DFT results

At the r2SCAN+rVV10 level, the band of the symmetric C-H stretch of CH2 bonded to two C (one mode per cell) at the reacting site after the step O-H* + Si(nPr)(OMe)3 → O-Si(nPr)(OMe)2* + MeOH on α-cristobalite SiO₂(101) slab bearing 4.9 single silanols (≡Si-OH) per square nanometer of surface (cell covering 1.6 square nanometres) (remark: the product may have lower forms) shows a d_avg of the bonds involved in the stretching mode of 1.095 Å, a bond-parallel Cartesian force constant k∥ between the two bonded atoms of 29.1 eV/Å² and an assigned motion's contribution to the vibrational band of 79 %. At the rev-vdW-DF2 level, the band of the Ge-H stretch of GeH bonded to three Si (2 modes per cell) at the reacting site before the step H* + H* → H2(g) (at neighbouring atoms of two dimers in one row (Ge-H and Ge-H)) on otherwise clean Si(001)-(2×1) surface (cell covering 2.4 square nanometres) shows a d_avg of the bonds involved in the stretching mode of 1.553 Å.